DFT results

In the lab, bulk MgO (rock-salt, Fm-3m) shows a band gap of 7.8 eV (approximate). Within HSE06@PBE, a (001)-oriented surface of MgO (magnesium oxide) (space group Fm-3m) (8.4 Å slab) is found to have a calculated smallest direct gap of 5.155 eV. Experiment gives Nb2O5 (phase not stated) an electron affinity of 4.25 eV (from conduction band minimum versus vacuum). Within PBEsol, a (010)-oriented surface of Nb2O5 (niobium(V) oxide) (space group Pmmn) (19.3 Å slab) is found to have an electron affinity of 4.7 eV. The neutral point defect Cu_i in MgMnS2 (space group Pm) (32-atom simulation cell) was studied in PBE, where its largest shift of a host atom equals 1.139 Å. A (10-10)-oriented surface of Cr2C (dichromium carbide) (space group P-3m1) (12.1 Å slab) was studied in PBE (remark: doubtful), where its work function equals 3.6 eV.